Computed values

| formula | system | functional | remark | result |
|---|---|---|---|---|
| SiH adsorbed on Mo/Si-terminated tetragonal MoSi2(110) | - | rev-vdW-DF2 | - | shortest bond from adsorbate Si to surface Si 2.26 Å; shortest bond from adsorbate Si to surface Mo 2.86 Å; Si-H bond length within the adsorbate 1.50 Å |
| SiHCl2 adsorbed on Si-terminated C54-TiSi2(111) precovered with 10.3 Cl per nm² | 1.36 nm² cell | rev-vdW-DF2 | the surface itself rearranges; the layer rearranges into a higher form than its reference, and a lower one may exist; an adsorbed state may be short-lived; the layer has a lower arrangement that the search missed; may include a further rebuilding of the surface | shortest bond from adsorbate Si to surface Si 2.42 Å; longest Cl-Si bond length within the adsorbate 2.07 Å; Si-H bond length within the adsorbate 1.48 Å |
| SiCl adsorbed on Si-terminated CoSi2(111) precovered with 10.8 O per nm² | 1.12 nm² cell | rev-vdW-DF2 | the surface itself rearranges; the layer rearranges into a lower form than its reference; an adsorbed state may be short-lived; the layer has a lower arrangement that the search missed; may include a further rebuilding of the surface | shortest bond from adsorbate Si to surface Si 2.27 Å; shortest bond from adsorbate Si to surface Co 2.47 Å; Si-Cl bond length within the adsorbate 2.08 Å |
| SiCl3 adsorbed on the Si-terminated NiSi2(111) surface | - | rev-vdW-DF2 | - | shortest bond from adsorbate Si to surface Si 2.34 Å; Cl-Si bond length within the adsorbate 2.07 Å |
| SiF2 adsorbed on Si(100)-(2×1), with one H on each dimer atom | coverage 0.85 per nm², intact | r2SCAN+rVV10 | at best metastable, as a reacted form is lower in r2SCAN+rVV10 | shortest bond from adsorbate Si to surface Si 2.89 Å; largest change in Si-F bond length on adsorption 0.009 Å |
| SiH3 adsorbed on Ni/Si-terminated NiSi(111) precovered with 0.6 iPr-dad per nm² | 1.54 nm² cell, iPr-dad: 1,4-diisopropyl-1,4-diazabutadiene | rev-vdW-DF2 | - | shortest bond from adsorbate Si to surface Si 2.35 Å; Si-H bond length within the adsorbate 1.50 Å |
| SiOCH3 adsorbed on the Si-terminated NbSi2(10-12) surface | - | rev-vdW-DF2 | - | shortest bond from adsorbate Si to surface Si 2.43 Å; shortest bond from adsorbate Si to surface Nb 2.65 Å; C-H bond length within the adsorbate 1.10 Å; C-O bond length within the adsorbate 1.44 Å; O-Si bond length within the adsorbate 1.65 Å |
| SiHI2 adsorbed on Si-terminated PtSi(011) (axes b < a < c) | - | rev-vdW-DF2 | - | shortest bond from adsorbate Si to surface Si 2.34 Å; I-Si bond length within the adsorbate 2.48 Å; Si-H bond length within the adsorbate 1.49 Å |
| SiI adsorbed on Sc/Si-terminated ScSi(010) (axes c < a < b) | - | rev-vdW-DF2 | the program warned about an electronic state; some starts fell apart, so it may be short-lived | shortest bond from adsorbate Si to surface Si 2.32 Å; shortest bond from adsorbate Si to surface Sc 2.73 Å; shortest bond from adsorbate I to surface Sc 3.06 Å; Si-I bond length within the adsorbate 2.92 Å |
| SiI4 adsorbed on the Si-terminated Mo5Si3(110) surface | - | rev-vdW-DF2 | - | shortest bond from adsorbate Si to surface Si 2.60 Å; shortest bond from adsorbate I to surface Mo 2.81 Å; longest I-Si bond length within the adsorbate 2.80 Å |
| SiH2N(CH3)2 adsorbed on Si-terminated ZrSi2(021) (axes c < a < b) | - | rev-vdW-DF2 | - | shortest bond from adsorbate Si to surface Si 2.34 Å; shortest bond from adsorbate Si to surface Zr 3.02 Å; shortest bond from adsorbate H to surface Zr 2.19 Å; longest C-N bond length within the adsorbate 1.46 Å; N-Si bond length within the adsorbate 1.72 Å; longest Si-H bond length within the adsorbate 1.55 Å |
| SiFI adsorbed on Si-terminated Mo3Si(110) | - | rev-vdW-DF2 | - | shortest bond from adsorbate Si to surface Si 2.38 Å; shortest bond from adsorbate Si to surface Mo 2.44 Å; shortest bond from adsorbate I to surface Mo 2.97 Å; F-Si bond length within the adsorbate 1.62 Å; Si-I bond length within the adsorbate 2.61 Å |